Calculations on K3O (R-3) with r2SCAN+rVV10 yield an E_coh of 2.30 eV atom⁻¹ and a calculated density of 1.40 g/cm³.
Calculations on Ra3Yb2O5Te (P4/mmm) with DFT-r2SCAN yield an E_coh of 5.18 eV atom⁻¹ and a calculated density of 8.61 g/cm³.
With DFT-r2SCAN, we obtain for Na3NpF8 (I4/mmm) an E_coh of 4.58 eV atom⁻¹ and a calculated density of 4.87 g/cm³.